Simulation summary

PET-MAD-S 1.6 (machine-learned potential) gives Ta3WMo4N4 (tantalum tungsten molybdenum nitride) (space group P4mm) (biaxial ε∥ = -1.5%, (001) plane) an E_strain of 10.25 meV/atom and a half-trace of the in-plane stress tensor (compression negative) of -9.237 GPa. LDA predicts that intermetallic Ti2NbW3Al10 (space group P4mm) (biaxial ε∥ = +3%, (110) plane) has a cell volume per atom of 15.7 Å3/atom. WC predicts that Sc5Al2N7 (scandium aluminum nitride) (space group C2/m) has a CBM effective mass of 0.28 m_e. SCAN gives ScGaAl2N4 (scandium gallium aluminum nitride) (space group Cm) (biaxial ε∥ = +2.4%, (010) plane) a computed bandgap energy of 3.03 eV.